According to r²SCAN, C [No. 227] (under a constant hydrostatic pressure of 8 GPa, in tension along [100], other stresses relaxed, stress and strain counted from the hydrostatic state) has a ΔH at tensile strain ε = 1% of 1.9 meV atom⁻¹, a ΔH at tensile strain ε = 2.5% of 11.9 meV atom⁻¹, a ΔH at tensile strain ε = 5% of 46.9 meV atom⁻¹, a ΔH at tensile strain ε = 7.5% of 103.8 meV atom⁻¹, a ΔH at tensile strain ε = 10% of 181.2 meV atom⁻¹ and a ΔH at tensile strain ε = 12.5% of 277.7 meV atom⁻¹.

According to r²SCAN, TaN [P-6m2] (WC-type structure, under a constant hydrostatic pressure of 8 GPa, in tension along [0001], other stresses relaxed, stress and strain counted from the hydrostatic state) (remark: past the first instability in r2SCAN) has a ΔH at tensile strain ε = 32.5% of 1805.1 meV atom⁻¹, a ΔH at tensile strain ε = 35% of 2010.1 meV atom⁻¹ and a ΔH at tensile strain ε = 37.5% of 2210.3 meV atom⁻¹.